Simulation summary

We ran PBEsol on In4Te in P-421c and found that its lattice parameter a is 6.664 angstrom, its cell length c is 6.149 angstrom, its volumetric mass density is 7.138 g/cc and its mean nearest-neighbour (NN) spacing is 3.010 angstrom.
We ran PBEsol on PtPdNi2Ge4 in Pm (uniaxially strained by -1.5% along [010]) and found that its lattice parameter a is 5.509 angstrom, its b-axis lattice constant is 3.501 angstrom, its cell length c is 6.038 angstrom, its volumetric mass density is 10.12 g/cc, its mean nearest-neighbour (NN) spacing is 2.387 angstrom and its shortest Pt nearest-neighbour distance is 2.490 angstrom.